Calculated properties

compound  space group  system  functional  remark  result
monoclinic FeNi2Te4  C2/m  +0.5% biaxial strain in the (100) plane  PBEsol  -  volume 19.3 Å³ per atom
tetragonal potassium uranate  I4/mmm  +1% biaxial strain in the (100) plane  r2SCAN  -  lowest optical phonon at the zone centre (negative if imaginary) 96.02 cm⁻¹; mean electronic relative permittivity 3.538; long-wavelength refractive index (mean over directions) 1.881
hexagonal HfMo6P4  P-6m2  -  r2SCAN  -  volume 14.7 Å³ per atom
tetragonal uranium dibismuthide  P4/nmm  -  PBEsol+SOC  not the ground state  magnetic moment 0.52 μB per atom
hexagonal CeZnGe  P6_3/mmc  -  PBEsol  -  magnetic moment 0.20 μB per atom
orthorhombic HfZr6In  Amm2  -0.8% uniaxial strain along [001]  PET-OMat-S (machine-learned potential)  -  energy relative to the unstrained cell 0.436 meV/atom; uniaxial stress, positive in tension -0.769 GPa
Sc3Ga2Al3N8  Cmm2  -  PET-OMAD-S (machine-learned potential)  -  lowest optical phonon at the zone centre (negative if imaginary) 135.1 cm⁻¹
trigonal CV2  P-3m1  -  HSE06  -  bulk modulus 263 GPa